[HSE06] Ba4AgGe [C2/c], neutral Ge-on-Ag antisite, 24-atom cell (remark: doubtful: the average over energy may be far from the value at the Fermi level itself, and can even change the other way): density of electronic states g(E) within roughly 0.4 eV on either side of the Fermi level = 0.646 states/eV per atom
[HSE06] Ti3RuPd4 [P4/mmm]: density of electronic states g(E) within roughly 0.4 eV on either side of the Fermi level = 0.340 states/eV per atom
[r2SCAN] corundum V2O3 [R-3c], Sn_V, 1 in every 16 substituted: density of electronic states g(E) within roughly 0.4 eV on either side of the Fermi level = 0.437 states/eV per atom, spin polarisation near the Fermi level = 99.50 %, total spin moment per cell = 31 μ_B, maximum local spin moment = 1.728 μ_B
[optB88-vdW] MgRu2Ge2 [P4/mbm]: density of electronic states g(E) within roughly 0.4 eV on either side of the Fermi level = 0.386 states/eV per atom
[HSEsol] Sc16Se15N [Im-3m]: density of electronic states g(E) within roughly 0.4 eV on either side of the Fermi level = 0.490 states/eV per atom
[PBEsol] Nb2AsP [Cm], Hf_Nb (site 3 of 6), 16.7% Hf doping: density of electronic states g(E) within roughly 0.4 eV on either side of the Fermi level = 0.486 states/eV per atom
[OFR2] TiMo3Se7Te [P1], S_Se (site 3 of 7), 1 in every 14 substituted: density of electronic states g(E) within roughly 0.4 eV on either side of the Fermi level = 0.374 states/eV per atom
[HSEsol] ScTi2Ir9 [P4/mmm]: density of electronic states g(E) within roughly 0.4 eV on either side of the Fermi level = 0.662 states/eV per atom
[SOGGA] MnAu7 [I4/mmm], neutral v_Mn, 32-atom supercell: density of electronic states g(E) within roughly 0.4 eV on either side of the Fermi level = 0.374 states/eV per atom, spin polarisation near the Fermi level = -8.00 %, total spin moment per cell = 4.588 μ_B, maximum local spin moment = 4.107 μ_B
[vdW-DF3-opt2] TiW [R3] (remark: doubtful: the average over energy may be far from the value at the Fermi level itself, and can even change the other way): density of electronic states g(E) within roughly 0.4 eV on either side of the Fermi level = 1.091 states/eV per atom
[r²SCAN+rVV10] Zr3AlN [Cmcm], Pb_Zr (14-fold site), 16.7% Pb doping: density of electronic states g(E) within roughly 0.4 eV on either side of the Fermi level = 0.547 states/eV per atom
[r2SCAN] Hf6TiN7 [R-3m], Se_N (site 1 of 4), 14.3% Se doping: density of electronic states g(E) within roughly 0.4 eV on either side of the Fermi level = 0.376 states/eV per atom
[HSE03] Ti3Ta2Nb2N7 [Cm]: density of electronic states g(E) within roughly 0.4 eV on either side of the Fermi level = 0.413 states/eV per atom
[SCAN+rVV10] TiTaN [P4/nmm]: density of electronic states g(E) within roughly 0.4 eV on either side of the Fermi level = 0.467 states/eV per atom
[HSE06] Mg6LaCu2 [P4/mmm]: density of electronic states g(E) within roughly 0.4 eV on either side of the Fermi level = 0.448 states/eV per atom
[HSE03] φ-AgIn2 [I4/mcm] (remark: doubtful): density of electronic states g(E) within roughly 0.4 eV on either side of the Fermi level = 0.331 states/eV per atom
[HSE06] NiAu3 [P4/mmm] (remark: doubtful: the average over energy may be far from the value at the Fermi level itself, and can even change the other way): density of electronic states g(E) within roughly 0.4 eV on either side of the Fermi level = 0.440 states/eV per atom
[rev-vdW-DF2] MnP-type PtSi: density of electronic states g(E) within roughly 0.4 eV on either side of the Fermi level = 0.253 states/eV per atom
[r2SCAN] Heusler MnFe2Si, Pb_Si, 1 in every 8 substituted (remark: doubtful: the run may have ended in a false, metastable or unconverged electronic or spin state): density of electronic states g(E) within roughly 0.4 eV on either side of the Fermi level = 0.927 states/eV per atom, spin polarisation near the Fermi level = -28.58 %, total spin moment per cell = 49.38 μ_B, maximum local spin moment = 2.727 μ_B
[PBEsol] La4Te3S [R-3m], neutral v_S, 32-atom supercell: density of electronic states g(E) within roughly 0.4 eV on either side of the Fermi level = 0.679 states/eV per atom
[LDA] HfTaNb4N6 [P-6m2], Bi substituting for Nb (site 1 of 2), 25% Bi: density of electronic states g(E) within roughly 0.4 eV on either side of the Fermi level = 0.272 states/eV per atom
[PBEsol] Si3C2Ge [C222], neutral Ge_Si (next to 3 C and 1 Ge), 24-atom supercell: density of electronic states g(E) within roughly 0.4 eV on either side of the Fermi level = 0.115 states/eV per atom
[mTASK] TiAlV2C4 [P-1], neutral Va_Al, 32-atom supercell: density of electronic states g(E) within roughly 0.4 eV on either side of the Fermi level = 0.235 states/eV per atom
[optB88-vdW] Cs2AgPbCl6 [I4/m], neutral Pb vacancy, 40-atom cell (remark: doubtful: the average over energy may be far from the value at the Fermi level itself, and can even change the other way): density of electronic states g(E) within roughly 0.4 eV on either side of the Fermi level = 0.181 states/eV per atom
[HSE06] CoAl5 [I4/mcm], Cu_Co, 1 in every 4 substituted: density of electronic states g(E) within roughly 0.4 eV on either side of the Fermi level = 0.252 states/eV per atom
[HSE06] Y2Ir4CuP3 [P-4m2], C_P (4-fold site), 1 in every 12 substituted: density of electronic states g(E) within roughly 0.4 eV on either side of the Fermi level = 0.206 states/eV per atom
[HSE06] ScNiAl5 [P4/mmm]: density of electronic states g(E) within roughly 0.4 eV on either side of the Fermi level = 0.230 states/eV per atom
[r²SCAN+SOC] YPt2Si [Pnma], Al substituting for Si, 1 in 8: density of electronic states g(E) within roughly 0.4 eV on either side of the Fermi level = 0.345 states/eV per atom
[SOGGA] Ba4Ir2O9 [P-3m1]: density of electronic states g(E) within roughly 0.4 eV on either side of the Fermi level = 0.493 states/eV per atom, spin polarisation near the Fermi level = -5.69 %, maximum local spin moment = 1.013 μ_B
[MS-B86bl] Heusler NbCo2Al [Fm-3m], Mg_Co, 6.25% Mg doping: density of electronic states g(E) within roughly 0.4 eV on either side of the Fermi level = 0.243 states/eV per atom, spin polarisation near the Fermi level = 74.99 %, total spin moment per cell = 15 μ_B, maximum local spin moment = 1.233 μ_B
[HSEsol] Cu8SiGe [P4/m]: density of electronic states g(E) within roughly 0.4 eV on either side of the Fermi level = 0.189 states/eV per atom, largest normal-mode wavenumber at the simulation cell's Brillouin-zone center = 285.9 cm-1, excess enthalpy over a mechanical mixture of C2/m Cu4Ge and C2/m Cu4Si = 0.868 meV/atom
[HSE06] A15 Nb3Pt [Pm-3n], Mg_Pt, 1 in every 8 substituted: density of electronic states g(E) within roughly 0.4 eV on either side of the Fermi level = 0.730 states/eV per atom